Si(OSiH$_{3}$)$_{2}$(OH)-OSiH$_{3}$ + HF$_{2}$⁻ + NH$_{4}$⁺ reaction (aqueous, Si-O cleavage, SiO$_{2}$ cluster model), reactants plus 3 explicit H2O, preformed etchant complex conc. 1 M, associative mechanism / ωB97M-V/C-PCM//B3LYP-D4 (remark: this method missed its lab check; the change with temperature is unreliable) / log10 k (Eyring, per bond, k in s⁻¹, 80 °C, 1 M preassociated etchant) 2.3
amorphous In-Ga-Zn-O (In:Ga:Zn = 3:1:1), O atom (bonded to 2 In and 2 Zn; 2.58 Å from the defect) at an O vacancy (charge +2; the missing O was bonded to 2 In and 2 Zn; nearest metals Zn at 2.2 Å, In at 2.4 Å, In at 2.5 Å, Zn at 2.7 Å and Ga at 3.4 Å) / LAK on r²SCAN geometries (remark: such values missed their lab check; a learned potential made the glass) / ¹⁷O quadrupole coupling C_Q (eQV_zz/h) 1.82 MHz
gas-phase dissociation Ir(Me-amd)(CO)2 → Ir(CO)2 + Me-amd, Me-amd: N,N'-dimethylacetamidinato / B2GP-PLYP-D3(BJ)//ωB97X-D3(BJ) (remark: not checked against measurements) / bond dissociation energy D_0 4.67 eV
reduced-density amorphous InGaZnO$_{4}$ (ρ = 4.75 g cm⁻³), Ga atom (neighbours O at 1.76, 1.84, 1.86 and 1.89 Å; nearest metal Ga at 2.81 Å), non-defective cell, melt-quench realization 5 / HSE06 ΔSCF on r²SCAN geometries (remark: not checked against measurements; a learned potential made the glass) / Ga 2p core-level binding energy shift relative to the Ga average in the defect-free film -0.26 eV
CH$_{3}$C(CH$_{3}$)OH(ads) → CH$_{3}$C(CH$_{3}$)O(ads) + H(ads) on the Ni(111) surface / r²SCAN+rVV10//rev-vdW-DF2 (remark: the same calculation in rev-vdW-DF2 missed its lab check) / forward barrier E$_{a}$,fwd, referenced to the adsorbed reactant 0.79 eV
a free-standing (101) film of 6 cation layers cut from polar orthorhombic (Pca21) HfO2, polar axis c, with 1 × (F⁻ added on the positive face and O replaced by F on the negative face) per 36 Å² cell / r²SCAN+rVV10 (remark: not checked against measurements) / cation Bader charge averaged over cation layer 1 (layer 1 at the positive polar face) 2.62 e / cation Bader charge averaged over cation layer 2 (layer 1 at the positive polar face) 2.65 e / cation Bader charge averaged over cation layer 3 (layer 1 at the positive polar face) 2.66 e / cation Bader charge averaged over cation layer 4 (layer 1 at the positive polar face) 2.66 e / cation Bader charge averaged over cation layer 5 (layer 1 at the positive polar face) 2.66 e / cation Bader charge averaged over cation layer 6 (layer 1 at the positive polar face) 2.62 e
the reaction 23/2 NiAl(s) + Ni(iPr-dad)2(g) → 5/2 Ni5Al3(s) + 4 AlN(s) + 8 C(s) + 8 CH4(g), iPr-dad: 1,4-diisopropyl-1,4-diazabutadiene / r²SCAN+rVV10//rev-vdW-DF2 (remark: this method missed its lab check, putting depositions too far uphill) / reaction energy without zero-point or thermal corrections -13.68 eV / ΔG$_{rxn}$ (200 °C, each gas at 1 bar) -18.25 eV / ΔG$_{rxn}$ (300 °C, each gas at 1 bar) -19.06 eV / ΔG$_{rxn}$ (400 °C, each gas at 1 bar) -19.84 eV
amorphous InZnO_x (In/Zn = 1/2), In atom (neighbours O at 2.07, 2.08, 2.11, 2.16 and 2.16 Å; nearest metal Zn at 3.03 Å; 4.54 Å from the defect) at interstitial H (charge 0; as H on metal; nearest metals Zn at 1.7 Å, Zn at 1.8 Å, Zn at 2.9 Å, In at 3.1 Å and Zn at 3.2 Å) / HSE06 on r²SCAN geometries (remark: a learned potential made the glass; this form is never the stable one in HSE06) / s contribution to the local spin moment in the PAW sphere -0.002 electrons / atomic p spin population (PAW sphere) 0.000 electrons / d-orbital spin population in the atom's PAW sphere 0.002 electrons
surface-bound SiClF$_{3}$ on silicon-terminated Mo$_{5}$Si$_{3}$(110) / detailed balance with unit sticking on optB88-vdW//rev-vdW-DF2 (remark: the same calculation in rev-vdW-DF2 missed its lab check on binding energies) / log10 k$_{des}$(200 °C) in s⁻¹ 12.4 / log10 k$_{des}$(300 °C) in s⁻¹ 12.8 / log10 k$_{des}$(400 °C) in s⁻¹ 13.1
beta-Si$_{3}$N$_{4}$, Os at the Si position, N↑ − N↓ equivalent to 2 μB at q = +2 and 1 μB at q = +1 / DD-r²SCAN (remark: the spin is unsure; such values missed their lab check) / 0 K emission peak width (FWHM) for capture of a CBM electron by the +2 charge state 0.55 eV
hydrogenated amorphous SiCN with 39 atomic percent hydrogen (simulated as Si$_{36}$N$_{22}$C$_{28}$H$_{54}$), reaction Si-CH3 + H2S → Si-SH + CH4 of one molecule with one Si-CH3 bond, for cleavage of one typical 1.85 Å bond between the Si under attack (bound to 1 H, 2 N, 1 C) and the departing C (bound to 3 H, 1 Si, at 110°, 111° and 111° to that bond) / r²SCAN+rVV10 (remark: this method missed its lab check on reaction energies; the glass is a bond-switching model) / reaction energy E$_{rxn}$ (w.r.t. the isolated molecule and bare glass, by-product outgassed, negative if downhill) -0.85 eV
polar orthorhombic (Pca21) HfO2 with Gd on 6.25% of the cation sites, Si on 3.12% of the cation sites and compensating vacancies on 1.56% of the O sites, stress-free, one quasi-random Hf29Gd2SiO63 cell, uniform polarization reversal with oxygen crossing the cation planes, through Pbcm / HSE06 on r²SCAN+rVV10 geometries (remark: not checked against measurements) / activation barrier for ferroelectric switching 175.9 meV per formula unit
gas-phase dissociative electron attachment e⁻ + ZrCl2(NMe2)2 → ZrCl(NMe2)2 + Cl⁻ / ωB97M-V//ωB97X-D3(BJ) (remark: not checked against measurements) / reaction threshold energy from thermochemistry at 0 K 1.65 eV
prereaction complex for gas-phase formation of Ta(CH$_{3}$O)F$_{4}$ and HF from TaF$_{5}$ and CH$_{3}$OH by protonolysis, singlet state / ωB97X-D3(BJ) / tantalum–fluorine distance for the bond that the reaction cleaves 1.89 angstrom / Mayer bond order of the Ta–F bond broken in the reaction 0.97 / hydrogen–oxygen distance for the bond that the reaction cleaves 0.97 angstrom / Mayer bond order of the H–O bond broken in the reaction 0.94 / Ta–O separation for the bond created by the reaction 2.24 angstrom / Mayer bond order of the new Ta–O bond made by the reaction 0.38
N on O's site in amorphous In-Ga-Zn oxide (In:Ga:Zn = 1:2:1), at an O site originally bonded to Ga at 1.84 Å, Zn at 1.88 Å, Ga at 1.88 Å, Fermi level at the conduction band minimum, against ½N2 and ½O2 / HSE (remark: a learned potential made the glass; not checked against measurements, and a related check on crystals missed; a single hole may be bound too weakly; one site in one model; may include the glass's own relaxation) / formation energy at charge 0 4.31 eV
orthorhombic Hf$_{0.5}$Zr$_{0.5}$O$_{2}$ sandwiched between two TiN(111) electrodes, O atom (bonded to 3 Ti at 2.18 to 2.25 Å and 2 Zr at 2.26 to 2.27 Å; 1.3 Å outside the electrode's outer plane that the polarization points towards) in a stack / LAK ΔSCF on r²SCAN geometries (remark: atoms' shifts narrowly missed their lab check; one small model of the interface; the stack's own moments are left out; the oxide's binding energies are probably too high) / O 1s CEBE (zero at E$_{F}$, scale calibrated to one measured line) 531.39 eV
gaseous AlF3(NCMe)⁺, doublet, cation of: (acetonitrile)trifluoroaluminium / ωB97X-D3(BJ) / shortest Al–F bond length (central atom to ligand) 1.615 angstrom / longest Al(center)–F(ligand) distance 1.741 angstrom / Al-N internuclear distance 1.876 angstrom / F-Al-F bond angle (min.) 70 ° / largest F–Al–F bond angle 126 ° / minimum F-Al-N angle 108 °
exchange reaction RhF$_{6}$(g) + Si$_{2}$H$_{6}$(g) → RhHF$_{5}$(g) + SiH$_{3}$SiH$_{2}$F(g) / ωB97X-D3(BJ) / distance between the newly bonded Si and F atoms in the second product 1.61 angstrom / MBO(Si–F) for the new bond in the second product 1.06 / Hirshfeld atomic charge of silicon at the reaction centre in the second product 0.33 e
3-atom Ru cluster on TiN(111), with a full layer of O in the places of the next N, and H on one O in three, unreacted with the surface / RPBE (remark: the same calculation in r2SCAN+rVV10 missed its lab check; rests on an intact structure that is metastable against reacting with the surface; its magnetic state differs between methods; an idealized termination) / energy of the heaped or upright form less the flat-lying form -1.38 eV
Si-O bond-breaking step in wet etching of low-k SiCOH (modeled by the Si(CH$_{3}$)$_{3}$-OSiH$_{3}$ cluster) by NH$_{3}$ in water, 3 added explicit waters, c(etchant) = 1 mol/L, along the associative path / ωB97M-V/SMD//B3LYP-D4 (remark: this method missed its lab check) / gas-phase electronic energy component of the Gibbs free energy of activation at 25 °C 169.0 kJ mol⁻¹ / continuum solvation contribution to the Gibbs energy of activation at 25 °C -122.5 kJ mol⁻¹ / ΔZPE‡ at 25 °C 11.1 kJ mol⁻¹ / thermal enthalpy component of the free energy barrier at 25 °C -2.7 kJ mol⁻¹ / ΔG‡ − ΔH‡ at 25 °C (entropic term, −TΔS‡) 57.0 kJ mol⁻¹
gas-phase reaction CH3N(CH3)CH2CH2NCH2 → HN(CH3)2 + CH2CHNCH2 / PBE0-D3(BJ) (remark: the same calculation in ωB97M-V missed its lab check on main-group barriers) / one-step enthalpy of activation, 298 K 210.6 kJ mol⁻¹ / one-step entropy of activation (298 K, 1 bar) -5 J/(mol K)
wurtzite AlN with B on 12.5% of the cation sites and Y on 12.5% of the cation sites, stress-free, one quasi-random Al36B6Y6N48 cell, single domain / r²SCAN (remark: the same calculation in r2SCAN+rVV10 missed its lab check) / piezoelectric charge constant d33 9.2 pm/V / piezoelectric charge constant d31 -4.0 pm/V / piezoelectric charge constant d15 -4.7 pm/V / d$_{33}$,f of a substrate-clamped film along the c axis 5.77 pm/V
the reaction CH2CHCH* → CH2CCH* + H* on Al/Rh-terminated RhAl(110) / r²SCAN+rVV10//rev-vdW-DF2 (remark: not checked against measurements) / ΔE of reaction with adsorbates at infinite separation -0.51 eV
neutral Pd atom interacting with a neutral Au atom in vacuum, positive sign corresponds to δ+ on Au, lowest electronic state obtained / scalar-relativistic r²SCAN / net electric dipole at a pair distance of 0.4 Å 0.43 D / net electric dipole at a pair distance of 0.45 Å -1.16 D / net electric dipole at a pair distance of 0.5 Å -2.29 D / net electric dipole at a pair distance of 0.6 Å -1.70 D / net electric dipole at a pair distance of 0.7 Å -1.12 D / net electric dipole at a pair distance of 0.8 Å -0.73 D
vanadium on W's site beside C on S's site in free-standing monolayer 2H-WS2 / HSE (remark: a hybrid suits the metal reservoir poorly; not checked against measurements) / formation energy when neutral (from bcc V, graphite, bcc W and α-S) 3.72 eV
one Cs atom on a substrate-free 1T-PtS$_{2}$ single layer with an isolated S vacancy in the upper atomic plane of S, at the highest point of the minimum-energy path through the sheet / r²SCAN+rVV10 / height above the mid-plane of the sheet -0.04 angstrom / Bader effective charge of Cs, positive for electron loss 0.78 e / Hirshfeld spin moment of Cs 0.02 μB / total magnetisation 1 μB / nearest-neighbour Cs–Pt distance 3.10 angstrom / nearest-neighbour Cs–S distance 3.32 angstrom
LuNi (Pnma), r2SCAN structure, axes b < c < a / r²SCAN + Boltzmann transport with a constant mean free path (remark: this method missed its lab check; a component's sign depends on the scattering that is assumed; the bands' parts of the mean Hall coefficient nearly cancel, so unequal scattering could change even its sign; so anisotropic that a polycrystal's value can lie far from the mean) / low-field ordinary Hall constant at 295 K for a field applied along the a direction (positive if hole-like) -0.221 ×10⁻¹⁰ m³/C / weak-field ordinary Hall coefficient at 295 K with the magnetic field along the b axis 0.291 ×10⁻¹⁰ m³/C / initial slope dρ_H/dB of the ordinary Hall resistivity at 295 K for B ∥ c (negative if electron-like) 1.40 ×10⁻¹⁰ m³/C / ordinary ⟨R$_{H}$⟩ (295 K, B → 0, orientation average) 0.490 ×10⁻¹⁰ m³/C
Ga-doped antipolar orthorhombic Pbca Hf$_{0.5}$Zr$_{0.5}$O$_{2}$ with 6.25% Ga on the cation sites and 1.56% charge-compensating O vacancies on the O sites, coherent with the (111) plane of the polar phase at +2% biaxial strain, in its own most stable orientation, one SQS supercell (Hf$_{15}$Zr$_{15}$Ga$_{2}$O$_{63}$) / r²SCAN+rVV10 (remark: not checked against measurements) / smallest pseudocubic lattice constant 5.049 angstrom / intermediate pseudocubic lattice parameter 5.104 angstrom / longest pseudocubic lattice parameter 5.261 angstrom
polar orthorhombic (Pca21) ZrO2 with Sc on 12.5% of the cation sites and compensating vacancies on 3.12% of the O sites, stress-free, one quasi-random Zr28Sc4O62 cell, single domain, axis 1 the long one and 3 along the polarization as counted from fluorite / GGA-PBEsol (remark: not checked against measurements) / stiffness coefficient C44 57 GPa / stiffness coefficient C55 54 GPa / stiffness coefficient C66 78 GPa
zinc-blende AlP (F-43m), interstitial O, charge -2, no free-carrier scattering / PBEsol (partly with r²SCAN force constants) + T-matrix and Boltzmann transport (remark: the same calculation in r2SCAN missed its lab check on dopants that give free carriers; the defect's scattering is probably a little low) / defect concentration for a 10% reduction in lattice thermal conductivity at 300 K 8.7e+18 cm^-3 / defect concentration for a 50% reduction in lattice thermal conductivity at 300 K 1.1e+20 cm^-3
Hf$_{2}$CuSi$_{4}$ (Cmcm, No. 63), r2SCAN-optimized geometry with lattice parameters c < a < b / r²SCAN / mean Fermi velocity v$_{F}$ 5.91 ×10⁵ m/s
polar orthorhombic (Pca21) Hf0.5Zr0.5O2 with Er on 6.25% of the cation sites and compensating vacancies on 1.56% of the O sites, stress-free, one quasi-random Hf15Zr15Er2O63 cell, uniform polarization reversal with the polar and spacer layers swapping roles / DFT-LDA (remark: the same calculation in r2SCAN+rVV10 missed its lab check; real films switch at far lower fields) / intrinsic switching field from the maximum slope of the energy path, forward 9.5 MV/cm / intrinsic switching field from the maximum slope of the energy path, backward 8.3 MV/cm